Computed values

Crystal	Symmetry	System	Theory	Remark	Result
amorphous HfO2 with 6.7×10¹⁴ OH/cm²	-	reaction [C4H9S]* + HfI4 → I* + [C4H9S]HfI3 at a full inhibitor layer of butanethiol (bound by BuSH + OH* → C4H9S* + H2O; 3.3 per nm²), 1.19 nm² cell, gas at 10 Pa	transition-state theory on optB88-vdW//r²SCAN+rVV10	not checked against measurements; from a constrained structure, not a true saddle; in the adsorbed product the ligand only bridges to the surface; one patch of a glass that a learned potential made; with estimated vibrations	log₁₀ of the net reaction rate per surface site (s⁻¹) at 150 °C, side reactions ignored 3.4; log₁₀ of the net reaction rate per surface site (s⁻¹) at 250 °C, side reactions ignored 3.6; log₁₀ of the net reaction rate per surface site (s⁻¹) at 350 °C, side reactions ignored 3.1
wurtzite GaN	P63mc	vacancy of Ga next to interstitial H, net spin 1 μB at charge +1 and 2 μB at charge 0	HISS	the spin is unsure; may be a broken-symmetry spin state; other motions may carry the capture; such barriers missed their lab check, and real ones can be far lower	activation barrier for capture of an electron at charge +1, Marcus model 1.56 eV
O at the coincidence interface of Ir(111) with Ta-terminated WC-type TaN(0001)	-	one solute atom per 1.02 nm², matched at 16:13 surface cells, rotated by 13.9°, TaN strained by 2.7% and 2.7%	DFT (PBEsol)	the same calculation in r2SCAN missed its lab check; an idealized interface, with no sites tried inside the TaN; the conductor would break within itself first	Rice-Wang embrittlement energy per solute atom, signed negative for embrittlers and positive for cohesion enhancers, solute ending up on the TaN fracture surface -3.15 eV
rearranged variant of OH/a-InGaZnO4 after 6.9 Br-for-OH substitutions per nm²	-	1.16 nm² cell	r²SCAN+rVV10	a rebuilt layer, which a real surface needn't reach; one patch of a glass that a learned potential made	initial-state mean Bader charge of the surface zinc atoms that go on to bond 1 added Br 1.35 e; mean net atomic charge (Bader) after modification, surface Zn with 1 added Br neighbors 1.26 e; mean interatomic distance, prior to modification, along the Zn–O back bonds that stay intact, for surface Zn binding 1 added Br 2.036 Å; mean bond distance from surface Zn carrying 1 added Br to its back-bonded O neighbors, intact bonds, after modification 1.952 Å